Task: estimate the scalar-relativistic ωB97M-V result for an isolated neutral Ga–Pb atom pair (lowest-energy state found, with respect to the isolated atoms) (remark: not checked against measurements).
Answer: interaction energy (0.8 Å apart) 555.5 eV, interaction energy (0.9 Å apart) 343.8 eV and interaction energy (1 Å apart) 214.7 eV

Task: estimate the LAK + Boltzmann transport with a constant mean free path result for SrAu3Ge (space group P4/nmm) (r2SCAN structure) (remark: not checked against measurements).
Answer: transverse orbital magnetoresistance Δρ/ρ (averaged over three axes, with field times mean free path at 100 T nm) 2.2 %, transverse orbital magnetoresistance Δρ/ρ (averaged over three axes, with field times mean free path at 1000 T nm) 53 %, longitudinal orbital magnetoresistance Δρ/ρ (averaged over three axes, with field times mean free path at 100 T nm) 1.1 % and longitudinal orbital magnetoresistance Δρ/ρ (averaged over three axes, with field times mean free path at 1000 T nm) 22 %

Q: What does HSE06 on r²SCAN geometries give for a Zn atom (neighbours O at 1.97, 1.98, 1.99 and 2.00 Å; nearest metal Zn at 2.74 Å; 4.61 Å from the defect) at an O vacancy (charge +1; the missing O was bonded to 1 Ga and 2 Zn; nearest metals Ga at 1.8 Å, Zn at 1.9 Å, Zn at 2.0 Å, Zn at 3.2 Å and Ga at 3.2 Å) in amorphous ternary oxide containing gallium and zinc in a mole ratio of 1 to 5 (remark: not checked against measurements; a learned potential made the glass; the isotropic part lacks core polarization; this form is never the stable one in HSE06)?
A: The isotropic ⁶⁷Zn hyperfine coupling is 10.2 MHz, the principal ⁶⁷Zn hyperfine value (smallest in size) is 9.3 MHz, the principal ⁶⁷Zn hyperfine value (middle in size) is 9.4 MHz and the principal ⁶⁷Zn hyperfine value (largest in size) is 11.9 MHz.

Q: What does DFT-PBEsol give for rs-Al0.67Sc0.33N doped with 2.08 cation% Ti and 2.08 anion% C (fully relaxed Al31Sc16TiCN47 supercell, one special quasi-random structure) (remark: the same calculation in r2SCAN+rVV10 missed its lab check)?
A: The energy relative to the wurtzite phase is 18.3 meV per formula unit.

Q: What does optB88-vdW//rev-vdW-DF2 give for the reaction SiI* → I* + Si* on Ni/Si-terminated NiSi(010) (axes b < a < c) (remark: the same calculation in rev-vdW-DF2 missed its lab check; the saddle is mainly another motion than the bond's breaking)?
A: The activation barrier from the adsorbed reactant is 0.32 eV.

Q: What does r²SCAN+rVV10 give for the reaction Hf-O + H2O → Hf-OH + H-O of one molecule with one Hf-O bond in amorphous Hf2Si2O5N2 (at one 1.89 Å bond picked as typical, with the attacked Hf bonded to 3 O and 2 N, and the leaving O to 1 Si and 1 Hf at an angle of 157° to the bond) (remark: barely checked against measurements; a learned potential made the glass; probably about 0.2 eV too low, to judge by coupled cluster on molecules; the search is unsure in glasses with a metal; the attacked bond doesn't fully break)?
A: The transition-state energy (relative to the free gas and the empty glass) is 0.96 eV and the activation barrier (from the molecule's lowest state beside the bond) is 1.50 eV.

Q: What does r²SCAN ΔSCF on r²SCAN+rVV10 geometries give for a surface Ru atom (bonded to 6 Al and 4 Ru, and to Cl of the adsorbate; level with the adsorbate-free surface's top heavy atom; one of 2 alike) beside reacted MoCl5 (split into Cl4Mo (on Al and Ru) and Cl (on Al and Ru)) on bare RuAl (110) substrate (θ = 1.00 nm⁻²) (remark: its lab check passed, but had no case like this; other products may be lower)?
A: The core-level Ru 3d5/2 binding-energy shift (relative to the substrate's own line) is -0.07 eV, the initial-state part of the Ru 3d5/2 shift (relative to the substrate's own line) is 0.02 eV and the final-state (screening) part of the Ru 3d5/2 shift (relative to the substrate's own line) is -0.09 eV.

Q: What does r²SCAN with HSE06 band edges give for an Er-for-Ge substitution in zinc-blende GeSi (remark: not converged with the cell's size; a charge may not be stable; this method missed its lab check; 4f levels left out)?
A: The transition level above valence band (+1/0) is 0.22 eV, the transition level below conduction band (+1/0) is 0.87 eV, the transition level above valence band (0/-1) is 0.33 eV and the transition level below conduction band (0/-1) is 0.76 eV.

Q: What does ωB97M-V//r²SCAN+rVV10 give for trimethyl(pyrrolidino)silane adsorbed on α-cristobalite SiO2(101) with 4.9 single silanols per nm² (molecularly adsorbed at 0.61 per nm²) (remark: the same calculation in r2SCAN+rVV10 missed its lab check)?
A: The adsorption energy (negative if bound) is -1.03 eV.

Q: What does RPBE//rev-vdW-DF2 give for the splitting of adsorbed SiC into C and Si adatoms on Al/Co-terminated CoAl(110)?
A: The activation barrier from the adsorbed reactant is 0.41 eV.

Task: estimate the DFT-r2SCAN result for Co substituting for Si at the coincidence interface of B20 CoSi(001) with Ta-terminated WC-type TaN(0001) (one antisite atom per 1.54 nm², matched at 8:21 surface cells, rotated by 0°, TaN strained by -0.5% and -1.5%) (remark: this method missed its lab check; an idealized interface, with no sites tried inside the TaN; the host has moments that may be an artifact; the interface was relaxed in a higher electronic state; the conductor would break within itself first).
Answer: Rice-Wang change in the work of separation per antisite atom (negative if embrittling) (antisite atom on the CoSi fracture surface) 0.71 eV and change in the work of separation per area (antisite atom on the CoSi fracture surface) 0.07 J/m²

Q: What does harmonic transition-state theory on rev-vdW-DF2 give for the reaction Al(CH3)Cl* → AlCl* + CH3* on Mo(321) (remark: this method missed its lab check on barriers)?
A: The log10 of the forward rate constant in s⁻¹ (200 °C) is 10.5, the log10 of the forward rate constant in s⁻¹ (300 °C) is 10.8, the log10 of the forward rate constant in s⁻¹ (400 °C) is 11.1 and the log10 of the backward rate constant in s⁻¹ (300 °C, per site at unit coverages) is 3.9.

Task: estimate the r²SCAN+rVV10 result for a Hf atom (bonded to 4 Br, and to 3 O of the surface) of intact adsorbed HfBr4 on OH-terminated 4H-SiC(0001) (one OH per surface Si atom) (θ = 1.02 nm⁻²) (remark: an idealized termination).
Answer: shortest bond length Hf-Br 2.56 Å, longest bond length Hf-Br 2.66 Å, shortest bond length Hf-O (to the surface) 2.27 Å, longest bond length Hf-O (to the surface) 2.44 Å and height above the adsorbate-free surface's top heavy atom 1.7 Å

Task: estimate the PBEsol on r²SCAN+rVV10 geometries result for a polar o-phase (Pca21) Hf0.5Zr0.5O2 (001) film with 6 layers of metal ions and vacuum on both sides (polar axis c, Hf and Zr in alternate planes, 1×2 cell, with 2 × (OH⁻ added on the positive face and H⁺ added on the negative face), doped with 2 La for Hf and 1 O vacancy per 53 Å² cell, dopants in the middle layers) (remark: not checked against measurements; the doped film is only metastable).
Answer: solution energy (taking up hexagonal La2O3 and giving off monoclinic HfO2) 0.291 eV per La

Q: What does r²SCAN+rVV10 give for a free-standing (011) film of 7 cation layers cut from non-polar orthorhombic (Pbcn) ZrO2 (indexed on a 5.0 × 5.6 × 5.2 Å cell, bare) (remark: not checked against measurements; the Pbcn crystal isn't quite a minimum; the film left that phase as it relaxed, and what it became depends on the search)?
A: The mean cation Bader charge in cation layer 1 (counted from the surface, mean of both faces) is 2.58 e, the mean cation Bader charge in cation layer 2 (counted from the surface, mean of both faces) is 2.66 e, the mean cation Bader charge in cation layer 3 (counted from the surface, mean of both faces) is 2.68 e and the mean cation Bader charge in cation layer 4 (counted from the surface, mean of both faces) is 2.67 e.

Q: What does binary-encounter-Bethe (BEB) theory on Hartree-Fock orbitals with an ωB97M-V threshold give for gaseous InBr3(C2H4) (name: tribromo(ethylene)indium) (remark: not checked against measurements)?
A: The electron-impact ionization rate coefficient (Maxwellian electrons, kT = 2 eV) is 6.6e-16 m³/s, the electron-impact ionization rate coefficient (Maxwellian electrons, kT = 3 eV) is 5.4e-15 m³/s, the electron-impact ionization rate coefficient (Maxwellian electrons, kT = 5 eV) is 3.3e-14 m³/s and the electron-impact ionization rate coefficient (Maxwellian electrons, kT = 10 eV) is 1.6e-13 m³/s.